Calculated properties

- indium impurity at the CSL Σ3 (112)[1-10] symmetric tilt boundary in face-centred cubic copper, one solute atom per 0.63 nm²: DFT-PBEsol (remark: the same calculation in r2SCAN missed its lab check) segregation energy from a substitutional site in bulk Cu (negative if bound) (most stable site) -0.36 eV